* AlLuO3 (space group No. 156): PET-OMat-S (machine-learned potential) atomic volume 12.2 Å3/atom
* CoNiSi4 (space group No. 123): CHGNet 0.3.0 (machine-learned potential) lowest ω_opt(Γ) (< 0 if imaginary) -148.5 cm-1